First-principles data

## Zn replacing Al near the interface of an amorphous Al2O3 layer on amorphous InGa3Zn2O8, a-Al2O3 side, 4.8 Å from interface 2, site with 5 O nearest neighbors
r2SCAN meta-GGA results
remark: one site in one model; the same calculation in HSE06 missed its lab check
E(0/-1) − E_V, with E_V of amorphous InGa3Zn2O8: 0.53 eV

## an O vacancy with added N near the interface of amorphous HfO2 on amorphous InGa3Zn2O8, 0.7 Å into the amorphous InGa3Zn2O8 from interface 1
HISS results
remark: one site in one model; a metastable level in HSE06; the glass itself may hold the carrier; includes a wider rearrangement of the stack; an unsure charge correction; the same calculation in HSE06 missed its lab check
E(+5/+4) − E_V, with E_V of amorphous InGa3Zn2O8: 3.14 eV